Computed values

Formula, Symmetry, System, Theory, Remark, Smallest vertical quasi-particle gap at the G₀W₀ level with an r²SCAN reference [eV], Lowest direct bandgap relative to the fundamental bandgap (one-shot GW from r2SCAN) [eV]
HoScS3, Pnma, -, G0W0 from r2SCAN, 4f levels left out, 3.44, 0.24
Si6As8Se3, P31m, start: r²SCAN, G0W0 from r2SCAN, -, 1.56, 0.16
ordered Ge0.5Si0.5C, P-4m2, start: r²SCAN, G0W0 from r2SCAN, -, 2.87, 0.32
LiSiB6, Cmce, start: r²SCAN, G0W0 from r2SCAN, -, 3.10, 0.55
K2PtH4, P4/mmm, -, G0W0 from r2SCAN, -, 3.29, 0.00
NaPrSnSe3, P3m1, start: r²SCAN, G0W0 from r2SCAN, 4f levels left out, 2.53, 0.35
ordered LaGa1.5Al0.5N3, P1, start: r²SCAN, G0W0 from r2SCAN, -, 3.18, 0.32
delafossite AgScO2, R-3m, start: r²SCAN, G0W0 from r2SCAN, -, 4.35, 0.64
B3ON2F, Pmmn, start: r²SCAN, G0W0 from r2SCAN, -, 7.92, 0.20
ordered Hg0.5Cd0.5Te, I-42d, start: r²SCAN, G0W0 from r2SCAN, -, 0.65, 0.00
Cs6Sn2O7, P21/c, start: r²SCAN, G0W0 from r2SCAN, -, 4.85, 0.00
BeSiS3, P42/mcm, -, G0W0 from r2SCAN, -, 4.61, 0.48